{"formula": "rock-salt HfC", "sg": "Fm-3m", "case": "Cr in dilute solid solution", "xc": "r2SCAN", "heat of solution of Cr on Hf's site [eV]": 1.30, "heat of solution of Cr on Hf's site at saturation [eV]": 1.30, "change of volume by one atom of Cr on Hf's site [Å³]": -5.1, "binding energy of Cr on Hf's site with a vacancy [eV]": 0.66}